Calculated properties

gas-phase abstraction from BCl₃ by SiH₃ to form BCl₂ and SiH₃Cl; ωB97M-V//ωB97X-D3(BJ) (remark: this method missed its lab check on activation energies); ΔH‡(298 K) relative to separated reactants on the doublet surface: 48.2 kJ mol⁻¹
monoclinic HfO₂ (P2₁/c), O-Si pair (Oᵢ–Si_Hf), defect charge 0, O site with CN = 4, host d(O–Hf) = 2.14–2.25 Å; r2SCAN (remark: such values missed their lab check, which had only other elements); Hf 4f E_B(defective) − E_B(pristine) in the initial-state picture for an atom 3.1 Å from the defect centre: 0.00 eV; Hf 4f E_B(defective) − E_B(pristine) in the initial-state picture for an atom 3.2 Å from the defect centre: -0.21 eV; Hf 4f binding energy shift from the defect-free crystal in the initial-state approximation, for one atom 3.7 Å from the defect centre (lower value of 2 site types at this distance): -0.23 eV; initial-state Hf 4f core-level binding energy shift relative to the pristine crystal for an atom 3.7 Å from the defect center (higher value of 2 inequivalent site types at that distance): -0.03 eV; Hf 4f binding energy shift from the defect-free crystal in the initial-state approximation, for one atom 3.8 Å from the defect centre (lower value of 2 site types at this distance): 0.10 eV; initial-state Hf 4f core-level binding energy shift relative to the pristine crystal for an atom 3.8 Å from the defect center (higher value of 2 inequivalent site types at that distance): 0.29 eV
bare Si₀.₅Ge₀.₅(100) slab with surface dimers buckled in a p(2 × 2) pattern, surface Ge atom (bonded to 3 Si, and to Si of the adsorbate; 0.5 Å below the adsorbate-free surface's top heavy atom) beside reacted SiHCl3 (split into Cl2HSi (on Ge) and Cl (on Si)), areal coverage of 0.82 per square nanometer; r²SCAN+rVV10 (remark: one random arrangement of the alloy; other products may be lower); shortest Ge-Si bond distance: 2.40 Å; d_max(Ge–Si): 2.45 Å; surface–adsorbate Ge–Si bond length: 2.36 Å
wurtzite AlN with 8.33% Gd on the cation sublattice, (0001) film, 0% epitaxial strain, one Al₄₄Gd₄N₄₈ SQS supercell, single-domain state; r2SCAN (remark: not checked against measurements); piezoelectric coefficient e33: 1.56 C/m2; piezoelectric coefficient e31: -0.61 C/m2; piezoelectric coefficient e15: -0.33 C/m2; substrate-clamped piezoelectric coefficient (e31,f): -1.14 C/m2
polar orthorhombic (Pca21) Hf0.5Zr0.5O2 with Sc on 6.25% of the cation sites and compensating vacancies on 1.56% of the O sites, (001) film at +3% biaxial strain, one quasi-random Hf15Zr15Sc2O63 cell, lowest unconstrained path found for polarization reversal in 32 formula units; r²SCAN+rVV10 (remark: not checked against measurements; the path passes a structure below both polar states; its saddle is one of uniform reversal); switching barrier E_b: 5.3 meV per formula unit
SiFCH₃ adsorbed on the Si-terminated Mo₃Si(110) surface; rev-vdW-DF2; adsorbate net charge from Bader charge analysis: -0.02 e; work function shift on adsorption at 1 adsorbate per 1.35 nm²: 0.01 eV; maximum harmonic vibrational wavenumber of the adsorbate: 3029 cm^-1
Mo (Im3̄m), Si replacing Mo at a ⟨100⟩ dislocation of edge character, b = ⟨100⟩, ξ ∥ ⟨011⟩, (011) glide plane, defect repeated periodically every 8.9 Å along the line; PBEsol (remark: the same calculation in r2SCAN missed its lab check in other metals); defect–dislocation binding energy, positive for attraction: 1.76 eV
amorphous phase of In-Ga-Zn-O with 4:1:1 cation stoichiometry, Zn atom (neighbours O at 1.92, 1.95, 2.15 and 2.24 Å; H at 1.91 Å; nearest metal In at 2.76 Å; 1.9 Å from the defect) at an O vacancy holding one H (charge +1; as H on metal; the missing O was bonded to 3 In and 1 Zn; nearest metals Zn at 1.9 Å, In at 2.1 Å, In at 2.2 Å, In at 2.4 Å and In at 3.6 Å); r²SCAN ΔSCF (remark: not checked against measurements; a learned potential made the glass; without the cell's charged background, about 0.2 eV higher per unit of positive charge); core-electron binding energy shift ΔCEBE of Zn 2p from the Zn mean in the defect-free film: 0.66 eV
SiHF₂* → SiF₂* + H* on Ru(0001); r²SCAN+rVV10//rev-vdW-DF2 (remark: the same calculation in rev-vdW-DF2 missed its lab check); barrier height from the adsorbed reactant to the transition state: 0.03 eV
the gas-phase dissociative ionization e⁻ + MoOCl(OiPr) → MoOCl⁺ + OiPr + 2 e⁻; PBE0-D3(BJ)//ωB97X-D3(BJ) (remark: not checked against measurements); minimum energy thermochemically required for the reaction at 0 K: 12.42 eV
a-SiO₂ with a surface OH coverage of 4.1 per nm², reaction O-H* + Hf(MeCp)2Me2 → O-Hf(MeCp)2Me* + CH4 (Hf(MeCp)2Me2 = dimethylbis(methylcyclopentadienyl)hafnium) at a full inhibitor layer of bis(dimethylamino)dimethylsilane (bound by SiMe2(NMe2)2 + H* → SiC4H12N* + C2H7N; 2.1 per nm²), simulation cell cross-section 1.45 nm²; rev-vdW-DF2//r²SCAN+rVV10 (remark: not checked against measurements; one patch of a glass that a learned potential made; the slab has a lower form); apparent barrier (transition state vs. separated reactants): 0.89 eV; activation energy from the adsorbed state: 1.71 eV; shift of the transition-state energy by the inhibitor, inhibited less uninhibited surface, each at its best site: 1.34 eV; energy of the adsorbed products relative to the separated reactants: -0.67 eV; reaction energy from the separated reactants to the separated products: -0.81 eV
pristine surface of amorphous InGaZnO₄, C atom (in C2H6Ga; bonded to 3 H and Ga; C-Ga 1.96 Å) of reacted GaMe3 (split into C2H6Ga (on O) and CH3 (on Ga)), areal coverage of 0.86 per square nanometer; PBEsol ΔSCF on r²SCAN+rVV10 geometries (remark: its lab check passed, but had no case like this; one small patch, and a learned potential made the glass; other products may be lower); C 1s core-level binding energy (CLBE, from the surface's pre-adsorption vacuum level, aligned to one measured peak): 289.51 eV
gaseous LuCl3, name: lutetium trichloride; ωB97M-V//ωB97X-D3(BJ); lutetium 6s content of the orbital containing the added electron in the relaxed negative ion: 48 %; lutetium 5d content of the orbital containing the added electron in the relaxed negative ion: 21 %; chlorine 3p content of the orbital containing the added electron in the relaxed negative ion: 4 %; added-electron orbital character not attributable to occupied free-atom shells (geometry-optimized anion): 25 %; RMS radius of the excess-electron orbital in the relaxed anion: 2.1 Å
gas-phase reaction W(OH)5 → W(OH)4 + OH; PBE0-D3(BJ); W-L bond length in the reactant (L = leaving ligand, bound through O): 1.918 Å; sum of Wiberg-Mayer bond orders to the leaving ligand: 0.88; relaxed force constant of the cleaved bond, before cleavage: 345 N/m; q_Bader(LG), reactant (LG = leaving group): -0.58 e; D_e to unrelaxed fragments: 504 kJ mol⁻¹
Si, substitutional Ta (Ta_Si), neutral charge state with 1 unpaired electron; r2SCAN (remark: rough, as its electronic state depends on the k-points); shortest Ta–Si distance around Ta (×4): 2.50 Å
HF attack on GeH₃-OH in water with cleavage of the Ge-O bond, extra explicit waters: 3, etchant: 1 M, mechanism: associative; LC-ωPBE-D3(BJ)/SMD//B3LYP-D4 (remark: this method missed its lab check; the change with temperature is unreliable); log10 of the per-bond transition state theory rate in s⁻¹ at 80 °C in 1 M etchant: 2.0